crystal & space group & system & method & result \\
\hline
bismuth telluride & - & 2D slab, in-plane ε_xx = ε_yy = +1% & PET-OMat-S+D3(BJ) (machine-learned potential) & lowest zone-center optical phonon frequency (negative if imaginary) 36.85 cm⁻¹ \\
Sr2H2ClBr & P4mm & - & DFT (PBEsol) & lowest zone-center optical phonon frequency (negative if imaginary) 90.38 cm⁻¹; ε_∞ (isotropic average) 3.896; directionally averaged long-wavelength refractive index 1.974; double refraction (n_e − n_o) 0.005 \\
TiGeC₂ & P6₃mc & - & DFT (PBEsol) & lowest zone-center optical phonon frequency (negative if imaginary) 78.27 cm⁻¹ \\
hafnium molybdenum carbide HfMoC₂ & P4/mmm & keeping the TaMoC₂ lattice & MACE-MPA-0 (machine-learned potential) & lowest zone-center optical phonon frequency (negative if imaginary) 139.8 cm⁻¹ \\
La₂NP & R3̄m & -1% isotropic strain within the (0001) plane & PET-OMAD-S (machine-learned potential) & lowest zone-center optical phonon frequency (negative if imaginary) -56.54 cm⁻¹ \\
In₂AlP₂As & Cm & - & DFT (PBEsol) & lowest zone-center optical phonon frequency (negative if imaginary) 59.22 cm⁻¹ \\
BAlP2 & P-4m2 & +4.5% shear strain between [110] and [001] & DFT (PBEsol) & lowest zone-center optical phonon frequency (negative if imaginary) 177.6 cm⁻¹ \\
Cs2PdAgF6 & Fm-3m & - & PET-MAD-S 1.6 (machine-learned potential) & lowest zone-center optical phonon frequency (negative if imaginary) -59.88 cm⁻¹ \\
HfTi3AlN3 & P-6m2 & - & PET-OMat-S (machine-learned potential) & lowest zone-center optical phonon frequency (negative if imaginary) 49.45 cm⁻¹ \\
Li2PbWO6 & P4/m & - & DFT (PBEsol) & lowest zone-center optical phonon frequency (negative if imaginary) -257.4 cm⁻¹ \\
SnSi5C6 & P3m1 & - & GFN1-xTB (tight binding) & lowest zone-center optical phonon frequency (negative if imaginary) 81.20 cm⁻¹ \\
Cd₂STe & P3m1 & - & PET-MAD-S 1.6+D3(BJ) (machine-learned potential) & lowest zone-center optical phonon frequency (negative if imaginary) 34.83 cm⁻¹ \\
B₂NAs & P4̄m2 & +0.5% isotropic strain within the (110) plane & DFT (PBEsol) & lowest zone-center optical phonon frequency (negative if imaginary) 305.3 cm⁻¹ \\
GeSb₂S₂Te₂ & R3m & (0001)-plane biaxial strain: +3%, cell clamped out of plane & rVV10 & lowest zone-center optical phonon frequency (negative if imaginary) 30.25 cm⁻¹ \\
lithium silver fluoride LiAgF₂ & R3̄m & ε_[11̄00] = -2%, uniaxial & DFT (PBE) & lowest zone-center optical phonon frequency (negative if imaginary) 87.47 cm⁻¹; ε_∞ (isotropic average) 3.865; directionally averaged long-wavelength refractive index 1.966 \\
yttrium scandium aluminum nitride YScAlN₃ & P3m1 & (0001)-plane biaxial strain: +1.5%, cell clamped out of plane & MACE-MPA-0 (machine-learned potential) & lowest zone-center optical phonon frequency (negative if imaginary) 123.5 cm⁻¹ \\
double perovskite Ba2YBiO6 & Fm-3m & - & DFT (PBEsol) & lowest zone-center optical phonon frequency (negative if imaginary) -120.8 cm⁻¹ \\
tungsten carbide WC₂ & P6₂22 & - & MACE-MPA-0 (machine-learned potential) & lowest zone-center optical phonon frequency (negative if imaginary) -577.8 cm⁻¹ \\
lead hafnium tin oxide Pb₂HfSnO₆ & I4mm & - & DFT (PBEsol) & lowest zone-center optical phonon frequency (negative if imaginary) -84.07 cm⁻¹; ε_∞ (isotropic average) 5.980; directionally averaged long-wavelength refractive index 2.445; double refraction (n_e − n_o) -0.069 \\
Ag-Sn compound AgSn & P6₃/mmc & - & PET-OMAD-S (machine-learned potential) & lowest zone-center optical phonon frequency (negative if imaginary) 77.77 cm⁻¹ \\
GeTiO₃ & P4mm & - & revPBE+U & lowest zone-center optical phonon frequency (negative if imaginary) -89.78 cm⁻¹; ε_∞ (isotropic average) 5.109; directionally averaged long-wavelength refractive index 2.260; double refraction (n_e − n_o) 0.013 \\
lithium indium hafnium oxide LiInHf₂O₆ & Pmm2 & - & MACE-MPA-0 (machine-learned potential) & lowest zone-center optical phonon frequency (negative if imaginary) -131.3 cm⁻¹ \\
lithium tantalum niobium oxide Li₂TaNbO₆ & Amm2 & - & SevenNet-0 (machine-learned potential) & lowest zone-center optical phonon frequency (negative if imaginary) 77.39 cm⁻¹ \\
cadmium mercury magnesium selenide CdHgMg₂Se₄ & Pmm2 & shear strain of +4.5% between the [010] and [100] directions & PET-OMAD-S (machine-learned potential) & lowest zone-center optical phonon frequency (negative if imaginary) 24.47 cm⁻¹ \\